Compound  Case  Theory  Remark  Result
chlorine interstitial at the Y$_{3}$Si$_{5}$(0001)/Si(111) interface  incorporated dose: 1.3x10^14 at/cm2  r2SCAN  another sort of site lies lower; a lone dopant may differ; an idealized interface; this method failed its lab check  ΔE$_{seg}$ (bulk Si → interface) -3.01 eV; segregation energy from bulk Y$_{3}$Si$_{5}$ -0.93 eV; partition energy ΔE$_{part}$ (Y$_{3}$Si$_{5}$ − Si) -2.07 eV; Schottky barrier height change for electrons relative to the clean interface 0.04 eV
MoTeSe/ZrS$_{2}$ vdW heterojunction  -  r2SCAN+rVV10 with HSE06 band edges  -  electron barrier from the bottom layer into the top layer 0.748 eV
interface between Mg and GaSb(110)  -  r2SCAN  -  interfacial energy 0.06 J m⁻²
amorphous La0.9Tm0.1O1.5 on AlGaAs2  -  dielectric-dependent PBE0  a learned potential made the glass; this method failed its lab check; 4f levels left out  calculated band-gap energy of the gate insulator 5.081 eV
a-In$_{0.7}$Ti$_{0.3}$O$_{1.2}$N$_{0.3}$–4H-SiC interface  -  r2SCAN with hybrid band edges  a learned potential made the glass; this method failed a lab check: barrier for electrons  electron barrier from the semiconductor into the insulator -1.691 eV
CaSi2 on AlN(000-1)  -  r2SCAN with HSE06 band edges  this method failed its lab check  electron Schottky barrier 1.84 eV; hole Schottky barrier 3.76 eV
cubic ZrO$_{2}$(110) (distorted by relaxation)/α-Al(110), which rearranged  -  r2SCAN+rVV10  this method missed its lab check  normal component of the film's electronic dielectric tensor 5.02
tetragonal AlInAs$_{2}$(112) [zincblende (110)]/cubic ZnGa$_{2}$O$_{4}$(110)  -  r2SCAN+rVV10  -  separation work 1.36 J m⁻²; closest atomic contact across the interface 1.80 Å; interface dipole barrier -0.20 eV